First-principles data

As measured, IrO2 (P42/mnm) has a formation enthalpy of -242 kJ/mol. Calculations on IrO2 (space group P42/mnm, #136) with r2SCAN+rVV10 (remark: doubtful: it includes the strain energy of another functional's geometry) yield a formation energy of -1.0 eV/atom. Calculations on InCuCoSb (space group P2/m, #10) with LDA (remark: doubtful: it includes the strain energy of another functional's geometry) yield a formation energy of 0.1 eV/atom. Calculations on NiPt2Ru3 (space group P3m1, #156) with LDA (remark: doubtful: it includes the strain energy of another functional's geometry) yield a formation energy of 0.1 eV/atom. With GGA-PBEsol, we obtain for InZn4Cu5 (space group P4/mmm, #123) a formation energy of -0.1 eV/atom. Calculations on Pd8SbP2 (space group C2/m, #12) with LDA (remark: doubtful: it includes the strain energy of another functional's geometry) yield a formation energy of -0.5 eV/atom. With r²SCAN, we obtain for BaGa2GeO6 (space group R-3) a formation energy of -2.3 eV/atom. Calculations on Al5CuMn2 (space group Amm2, #38) with LDA (remark: doubtful: it includes the strain energy of another functional's geometry) yield a formation energy of -0.2 eV/atom. With LDA, we obtain for ScSiO (space group R-3m, #166) a formation energy of -2.3 eV/atom. With HSE06, we obtain for H8N2ClF (space group F-43m, #216) a formation energy of -0.7 eV/atom. Calculations on Fe3Mo (space group Pm-3m, #221) with MACE-MPA-0 (machine-learned potential) yield a formation energy of 0.1 eV/atom. Calculations on Cu3LiNa2C6 (space group R32, #155) with GGA-PBEsol yield a formation energy of 0.4 eV/atom. Calculations on Al2CoRh2MnTi2 (space group P-4m2, #115) with GGA-PBEsol yield a formation energy of -0.8 eV/atom. Calculations on Fe5Pt6Co (space group Cmmm, #65) with GGA-PBEsol yield a formation energy of -0.2 eV/atom. With AM05, we obtain for CoScBC (space group Pmc21, #26) (remark: doubtful: it includes the strain energy of another functional's geometry) a formation energy of -0.3 eV/atom. Calculations on Pd4W (space group R-3m, #166) with HSE06 yield a formation energy of 0.0 eV/atom. With HSE06, we obtain for TiCu2MgS4 (space group I-4, #82) a formation energy of -1.0 eV/atom.